Crystal, Case, Functional, Remark, Result
a-HfO2 (6.7 OH/nm²), "reaction O-H* + Hf(NMe2)4 → O-Hf(NMe2)3* + HNMe2 (Hf(NMe2)4 = tetrakis(dimethylamido)hafnium) at a full inhibitor layer of butyl(dimethylamino)dimethylsilane (bound by SiMe2(nBu)(NMe2) + H* → SiC6H15* + C2H7N; 2.5 per nm²), supercell area of 1.19 nm²", HSE06-D3(BJ)//r2SCAN+rVV10, "not checked against measurements; a surface atom is drawn up, over an unknown barrier; one patch of a glass that a learned potential made", "reaction energy to the adsorbed products, relative to the separated reactants 1.43 eV"
amorphous SiO2 with 4.1 × 10¹⁴ F atoms/cm², "reaction MoOCl4 → MoOCl4* (with its Mo=O added across a bond of the surface's Si, which opens), supercell area of 1.45 nm²", rev-vdW-DF2//r2SCAN+rVV10, not checked against measurements; one patch of a glass that a learned potential made; the slab has a lower form, "reaction energy to the adsorbed products, relative to the separated reactants 0.03 eV"
bare TiN(100), "reaction [C7H8N]* + MoCl5 → Cl* + [C7H8N]MoCl4* at a full inhibitor layer of p-toluidine (bound by toluidine → C7H8N* + ½ H2; 5.6 per nm²), less one molecule per cell,, 1.78 nm² cell", optB88-vdW//r2SCAN+rVV10, not checked against measurements; in the adsorbed product the ligand only bridges to the surface, "reaction energy to the adsorbed products, relative to the separated reactants -0.61 eV"
bare Ru(0001), "reaction [C6H5S]* + Ru(tmm)(CO)3 → [C6H5S]Ru(tmm)(CO)2* + CO (Ru(tmm)(CO)3 = tricarbonyl(trimethylenemethane)ruthenium) at a full inhibitor layer of benzenethiol (bound by PhSH → C6H5S* + ½ H2; 1.9 per nm²), 1.57 nm² cell", r2SCAN+rVV10, not checked against measurements, "reaction energy to the adsorbed products, relative to the separated reactants -1.31 eV; reaction energy including product desorption, relative to the separated reactants 0.43 eV"